Formula & Case & Theory & Ga-O distance (bond to the leaving group) [Å] & Ga-F distance (new bond) [Å] & Angle between the new bond and the bond to the leaving group [degrees] \\
\hline
second intermediate in the aqueous cleavage of the Ga-O bond of Ga(OH)2(H2O)-OSi(OH)3 (a cluster model of a silicate of Ga) by HF & 3 further explicit waters, etchant at 1 mol/L, a path on which the metal first binds the new group; at this point: with the bond whole and a new group other than water on the metal & B3LYP-D4/C-PCM & 2.064 & 1.825 & 90 \\